Calculated properties

Q: What does DFT (r2SCAN) give for the Pb(Ca) defect in fluorite calcium difluoride (remark: the spin is unsure)?
A: The unpaired electron count at charge +2 is 0.0, the unpaired electron count at charge +1 is 1, the unpaired electron count at charge 0 is 0.0, the unpaired electron count at charge -2 is 0.0, the unpaired electron count at charge -3 is 1 and the Pb local moment for q = +1 (PAW sphere) is 0.38 μ_B.

Task: estimate the r2SCAN+rVV10 result for the W(i) defect in rock-salt lead monosulfide (remark: the spin is unsure; a lower state may be missing).
Answer: unpaired electron count at charge +6 0.0, unpaired electron count at charge +5 1 and unpaired electron count at charge +4 2

Q: What does DFT (r2SCAN) give for the Ta(Sc) defect in cubic scandium sesquioxide (Ia-3) (on the 24d site with 6 O neighbours at a mean 2.12 Å) (remark: the spin is unsure)?
A: The unpaired electron count at charge +2 is 0.0, the unpaired electron count at charge +1 is 1, the unpaired electron count at charge 0 is 0.0, the unpaired electron count at charge -1 is 1, the unpaired electron count at charge -3 is 1 and the Ta local moment for q = +1 (PAW sphere) is 0.54 μ_B.

Q: What does DFT (r2SCAN) give for interstitial Ta in BN (F-43m) (remark: the spin is unsure; a lower state may be missing; the guest may have taken a host atom's site)?
A: The unpaired electron count at charge +3 is 0.0, the unpaired electron count at charge +1 is 0.0, the unpaired electron count at charge 0 is 1 and the Ta local moment for q = 0 (PAW sphere) is 0.55 μ_B.